NaCl-type SnS was studied in DFT-PBE, where its bulk elastic modulus equals 55 GPa. When SnS (alpha) is measured, the bulk modulus is 36.6 GPa.